Simulation summary

TeAsI (C2/m) by HSE06+D3 => calculated lowest direct bandgap 1.333 eV, direction-averaged hole mass m_h (harmonic mean) 0.925 m0
In2Al4N5As (P3m1) by r2SCAN meta-GGA => V/N 13.7 Å³/atom
Ba4As2S (Fd-3m) by r2SCAN meta-GGA => direction-averaged hole mass m_h (harmonic mean) 1.653 m0, G_VRH 6.70 GPa, Young's modulus E in the Hill approximation 18.60 GPa, elastic stiffness constant C11 32.99 GPa, elastic stiffness constant C12 25.32 GPa
Ti2MoS6, ultrathin sheet by r2SCAN meta-GGA => density of states within about 0.2 eV of the Fermi energy 0.727 states/eV per atom